At the r2SCAN level, MgZrTi₂C (P4/mmm, #123) shows a wavelength (dip in reflectance) of 530 nm and a reflectance (dip in reflectance) of 47 %.
At the r2SCAN level, HfPdPtCu (I4̄m2, #119) shows an electrons per atom (filled shells, Cu 3d) of 9.7 and a band centre from the Fermi level (filled shells, Cu 3d) of -2.99 eV.
At the r2SCAN shifted to the HSE06 gap level, Cs₂GeW₃O₁₂ (C2, #5) shows an onset of direct absorption at 1 per μm of 4.36 eV, a calculated onset above band gap of 0.21 eV, an onset of direct absorption at 10 per μm of 4.89 eV, a direct absorption at 589 nm of 0.00 per μm and an efficiency of an ideal solar cell 0.5 μm thick by direct absorption of 0.0 %.
According to r2SCAN, Ba3YbTa2O9 (P-3m1) has a states at the Fermi level of 0.24 per eV per atom.
According to r2SCAN, Li₃PuS₃ (R3̄, #148) has a sizes of spin moments (with spin-orbit coupling, Pu) of 4.52 μB and a net spin moment (with spin-orbit coupling) of 4.83 μB per formula unit.
According to r2SCAN, Sc₂AgSn₄ (I4/mmm, #139) has an electrons per atom (filled shells, Sn 5p) of 2.9 and a band centre from the Fermi level (filled shells, Sn 5p) of -3.09 eV.
According to r2SCAN, SrLa₂Sn₉ (P4/mmm, #123) has a field gradient Vzz (Sr) of 0.55 ×10²¹ V/m², a field gradient's asymmetry (Sr) of 0.00, a quadrupole coupling size (Sr) of 4.05 MHz, a highest NQR line (Sr) of 0.675 MHz, a field gradient Vzz (La) of -0.25 ×10²¹ V/m² and a field gradient's asymmetry (La) of 0.00.
According to r2SCAN, SrLaAgAu (Amm2, #38) (remark: metallic, and in good metals electrons carry most of the heat) has a bulk over shear modulus of 3.01, a longitudinal sound speed of 3.00 km/s, a transverse sound speed of 1.44 km/s, a mean sound speed of 1.62 km/s, a Debye temperature of 157 K and a minimum lattice thermal conductivity of 0.35 W/(m K).
At the r2SCAN+rVV10 level, CaAu₂F₁₂ (C2, #5) shows a mean Bader basin volume (Ca) of 11.9 Å³, a mean Bader basin volume (Au) of 11.3 Å³ and a mean Bader basin volume (F) of 14.6 Å³.
At the r2SCAN+rVV10 level, Ba₃AsN (C2/m, #12) shows a field gradient Vzz (As) of 5.48 ×10²¹ V/m², a field gradient's asymmetry (As) of 0.70, a quadrupole coupling size (As) of 41.2 MHz and a highest NQR line (As) of 22.2 MHz.
At the r2SCAN+U level, CsNiIrF₆ (Imma, #74) shows a quadrupole coupling size (Ni) of 14.4 MHz and a highest NQR line (Ni) of 7.20 MHz.
At the r2SCAN level, WNi4Ru (Cmmm) shows an interband ε2 (0.5 eV) of 93, an interband ε2 (0.75 eV) of 69, an interband ε2 (1 eV) of 67, an interband ε2 (1.25 eV) of 62, an interband ε2 (1.5 eV) of 53 and an interband ε2 (2 eV) of 31.
According to r2SCAN, Sc₂MgGa (Fm3̄m, #225) has a mean Bader basin volume (Sc) of 14.3 Å³, a mean Bader basin volume (Mg) of 12.3 Å³ and a mean Bader basin volume (Ga) of 39.9 Å³.
At the r2SCAN+U+rVV10 level, RbWOBr₄ (C2/m, #12) shows an elastic constant (C11) of 23.0 GPa, an elastic constant (C12) of 8.0 GPa, an elastic constant (C13) of 8.5 GPa, an elastic constant (C22) of 217 GPa, an elastic constant (C23) of 13.6 GPa and an elastic constant (C33) of 36.0 GPa.
At the r2SCAN+rVV10 level, Rb2ReCl4F2 (C2/m) shows an energy above hull of 41 meV/atom, a cohesive energy of 3.87 eV/atom, a density of 4.22 g/cm³ and a formation energy with spin-orbit coupling of -2.006 eV/atom.
According to r2SCAN, PaVO4F (C2/m) has a distance to the next valence band of its spin of 2.67 eV.
At the r2SCAN level, Y₃Mg₉Pd₂ (Immm, #71) shows a plasma frequency of 3.39 eV, a rms Fermi velocity of 3.68 ×10⁵ m/s, a resistivity times mean free path of 17.7 ×10⁻¹⁶ Ω m², a lowest plasma frequency of 3.26 eV, a highest plasma frequency of 3.60 eV and a resistivity times mean free path along best axis of 14.6 ×10⁻¹⁶ Ω m².
According to r2SCAN, ScVRu2 (P4/mmm) has an interband ε2 (3 eV) of 21 and an interband ε2 (5 eV) of 15.
At the r2SCAN level, BaPdCuAl5 (Imm2) shows an interband ε2 (3 eV) of 15 and an interband ε2 (5 eV) of 5.0.
At the r2SCAN+U shifted to the HSE06 gap level, CuMnVO₄ (Cmcm, #63) shows a refractive index at 589 nm (along a) of 2.38, a refractive index at 589 nm (along b) of 2.52 and a refractive index at 589 nm (along c) of 3.06.
At the r2SCAN level, BaMg₂AgGe (I4mm, #107) shows a volume of 25.6 Å³ per atom.
According to r2SCAN+rVV10, C₁₀H₁₈MnN₂O₈ (P2₁/c, #14) has an electron mass (along c) of 2.9 m_e, an electron mass (along b) of 21 m_e and an electron mass (normal to the bc plane) of 43 m_e.
According to r2SCAN, the 193Ir nuclear gamma resonance (NGR) spectrum of Ir₂In₃ (Immm, #71) has an isomer shift against Ir metal (Ir) of -0.28 mm/s.
At the r2SCAN+rVV10 level, MgCdSe2 (Cm) shows a distance to the next valence band of 0.00 eV.